PdNi2Zn in P4/mmm
functional: PBEsol
formation energy: -0.2 eV/atom

rhombohedral NbHfCN in R3m, no. 160
functional: PET-OMat-S (machine-learned potential)
formation energy: -1.1 eV/atom

LaAu2Cd2 in I4/mmm
functional: WC
density of states within about 0.2 eV of the Fermi level: 0.502 states/eV per atom

monoclinic K2CaZn2Te4 (potassium calcium zinc telluride) in C2/m, no. 12
functional: MACE-MPA-0 (machine-learned potential)
lowest optical phonon at the zone centre (negative if imaginary): 42.49 cm⁻¹